Computed values

## RuCu6Pd2 (space group Immm)
DFT (PBEsol) results
remark: doubtful
density of electronic states g(E) within roughly 0.2 eV on either side of the Fermi level: 0.560 states/eV per atom

## RuFe8 (space group I4/mmm)
DFT (PBEsol) results
remark: doubtful
density of electronic states g(E) within roughly 0.2 eV on either side of the Fermi level: 1.422 states/eV per atom
degree of spin polarisation around EF: -2.48 %
maximum atom-resolved spin moment: 1.388 μ_B

## Bi2SbS2 (space group C2/m), +3% biaxial strain in the (001) plane
DFT (PBEsol) results
density of electronic states g(E) within roughly 0.2 eV on either side of the Fermi level: 0.071 states/eV per atom
energy difference ΔE with respect to the unstrained lattice: 6.968 meV atom⁻¹
average of the two in-plane principal stresses (tension taken as positive): 1.435 GPa

## Nb3Ni2 (space group P6_3/mmc), on the lattice of Nb3Pt2
MS0 results
density of electronic states g(E) within roughly 0.2 eV on either side of the Fermi level: 1.291 states/eV per atom

## Co4Ru5 (space group I4/mmm), +1% uniaxial strain along [110]
DFT-LDA results
density of electronic states g(E) within roughly 0.2 eV on either side of the Fermi level: 1.246 states/eV per atom

## Co3CuAl4 (space group P4/mmm)
r2SCAN meta-GGA results
density of electronic states g(E) within roughly 0.2 eV on either side of the Fermi level: 0.358 states/eV per atom

## Ni4AuIn (space group C2/m), at 7.5 GPa
WC results
density of electronic states g(E) within roughly 0.2 eV on either side of the Fermi level: 1.171 states/eV per atom

## HfIrAg (space group Cmcm), on the lattice of HfIrCu
OFR2 results
density of electronic states g(E) within roughly 0.2 eV on either side of the Fermi level: 0.387 states/eV per atom

## rock-salt zinc sulfide
DFT-LDA results
density of electronic states g(E) within roughly 0.2 eV on either side of the Fermi level: 0.253 states/eV per atom
average electron speed at the Fermi level: 3.928 10⁵ m/s
Hill shear modulus: 55.24 GPa
isotropic Young's modulus in the Voigt–Reuss–Hill (VRH) scheme: 141.9 GPa
stiffness matrix element C11: 179.9 GPa
stiffness matrix element C12: 74.67 GPa
experiment: ZnS (phase not stated): Young's modulus = 74.5 GPa (CVD); ZnS (β, F-43m): shear modulus = 31.2 GPa

## Y2Ni4In3 (space group P-3m1), on the lattice of Y2Pd4In3
AM05 results
density of electronic states g(E) within roughly 0.2 eV on either side of the Fermi level: 0.746 states/eV per atom

## hexagonal gallium telluride, at 6 GPa
r2SCAN+D3(BJ) results
density of electronic states g(E) within roughly 0.2 eV on either side of the Fermi level: 0.013 states/eV per atom

## CuSnBi (space group R-3m)
HISS results
remark: doubtful: it relaxed to a cell whose proportions differ from the given one's by over 8%
density of electronic states g(E) within roughly 0.2 eV on either side of the Fermi level: 0.180 states/eV per atom

## Fe5Sn (space group Cmmm)
r2SCAN meta-GGA results
density of electronic states g(E) within roughly 0.2 eV on either side of the Fermi level: 0.622 states/eV per atom
degree of spin polarisation around EF: -46.66 %
maximum atom-resolved spin moment: 2.775 μ_B

## Fe5Pt2PdNi2 (space group P4/mmm)
MS-B86bl results
density of electronic states g(E) within roughly 0.2 eV on either side of the Fermi level: 0.621 states/eV per atom
degree of spin polarisation around EF: -48.52 %
maximum atom-resolved spin moment: 3.001 μ_B

## CoCu3Ni4 (space group P4/mmm)
DFT (PBEsol) results
density of electronic states g(E) within roughly 0.2 eV on either side of the Fermi level: 1.045 states/eV per atom
degree of spin polarisation around EF: -35.55 %
maximum atom-resolved spin moment: 1.643 μ_B

## Hf3Pt2NiAl3 (space group P-62m), +2.4% uniaxial strain along [0001], other dimensions held
r2SCAN meta-GGA results
density of electronic states g(E) within roughly 0.2 eV on either side of the Fermi level: 0.334 states/eV per atom
energy difference ΔE with respect to the unstrained lattice: 5.884 meV atom⁻¹
tension-positive uniaxial stress: 4.107 GPa

## Ni2PdSn2 (space group P3m1), +1.5% biaxial strain in the (0001) plane, other dimensions held
DFT-LDA results
density of electronic states g(E) within roughly 0.2 eV on either side of the Fermi level: 0.471 states/eV per atom

## Ga5NAs4 (space group Imm2)
DFT-LDA results
density of electronic states g(E) within roughly 0.2 eV on either side of the Fermi level: 0.021 states/eV per atom

## UCoGa5 (space group P4/mmm), +1.5% biaxial strain in the (001) plane
r2SCAN meta-GGA results
density of electronic states g(E) within roughly 0.2 eV on either side of the Fermi level: 0.465 states/eV per atom
energy difference ΔE with respect to the unstrained lattice: 5.065 meV atom⁻¹
average of the two in-plane principal stresses (tension taken as positive): 3.123 GPa

## NbAuIn (space group P63/mmc), on the lattice of NbAuAl
SCAN results
density of electronic states g(E) within roughly 0.2 eV on either side of the Fermi level: 0.611 states/eV per atom

## MgCd3S3Se (space group Pmmm), +1.5% biaxial strain in the (100) plane, other dimensions held
optB88-vdW results
density of electronic states g(E) within roughly 0.2 eV on either side of the Fermi level: 0.096 states/eV per atom
energy difference ΔE with respect to the unstrained lattice: 4.666 meV atom⁻¹
average of the two in-plane principal stresses (tension taken as positive): 2.298 GPa

## Pt2ZnGe2 (space group P-3m1), at 8 GPa
HSEsol results
density of electronic states g(E) within roughly 0.2 eV on either side of the Fermi level: 0.205 states/eV per atom
Hill shear modulus: 41.88 GPa
isotropic Young's modulus in the Voigt–Reuss–Hill (VRH) scheme: 117.2 GPa
stiffness matrix element C11: 220.9 GPa
stiffness matrix element C12: 156.0 GPa
stiffness matrix element C13: 181.7 GPa

## Ca2In (space group Cmcm)
r2SCAN+rVV10 results
remark: doubtful
density of electronic states g(E) within roughly 0.2 eV on either side of the Fermi level: 0.690 states/eV per atom

## BaPb (space group P-1)
DFT-LDA results
density of electronic states g(E) within roughly 0.2 eV on either side of the Fermi level: 0.487 states/eV per atom